DFT results

Compound & System & Theory & Remark & Minimum temperature of the ALD window, scanned from 50 to 400 °C [°C] \\
\hline
thermal atomic layer deposition of ruthenium on Ru(0001) using sequential pulses of bis(ethylcyclopentadienyl)ruthenium, O₂ and NH₃ & doses: 10 Pa for 2 s then 100 Pa for 10 s then 100 Pa for 10 s, with 5 s purges & a mean-field microkinetic model on optB88-vdW//rev-vdW-DF2 (worse than guessing on published processes) & this model missed its lab check; the model has no sink for the precursor's carbon, so any that stays limits growth & 325 \\